According to a collision-limit estimate on PBE0-D3(BJ) with Lindemann falloff, the gas-phase reaction cyclo[C(CH2)CHCHCHCH] → cyclo[C(CH)CHCHCHCH] + H (remark: not checked against measurements) has an upper bound on the rate constant as log10(k/s⁻¹), 300 °C, 100 Pa N2 of -24.2. At the TASK on r2SCAN geometries level, InGaZnO4 (R3m) with Ge on 11.1% of the Zn sites (1.4×10²¹ cm⁻³) (crystal with Ga and Zn in separate layers, periodic array of neutral dopants, at the undoped r2SCAN lattice, no spin-orbit coupling) (remark: not checked against measurements) shows a Fermi energy above the conduction band edge for jellium doping of the pure host to the same electron density of 1.814 eV. At the B2GP-PLYP-D3(BJ)//ωB97X-D3(BJ) level, the gas-phase dissociative ionization e⁻ + SbCl2(NMe2) → SbCl(NMe2)⁺ + Cl + 2 e⁻ (remark: not checked against measurements) shows a 0 K thermochemical limit for the reaction of 10.17 eV. According to B2GP-PLYP-D3(BJ)//ωB97X-D3(BJ), gaseous ScCl2Br (name: bromodichloroscandium) (remark: not checked against measurements) has an IE_v of 11.04 eV, an ionization energy (adiabatic) of 10.49 eV, a vertical electron affinity of 1.59 eV, an adiabatic electron affinity E_ea of 1.84 eV and a VDE (anion) of 2.10 eV.